DFT results

Q: What does DFT-r2SCAN give for Ag3IF3 (C2/m)?
A: The Ag 4d partial density of states at the Fermi level per eV per Ag atom is 0.84, the I 5p partial density of states at the Fermi level per eV per I atom is 1.13 and the F 2p partial density of states at the Fermi level per eV per F atom is 0.38.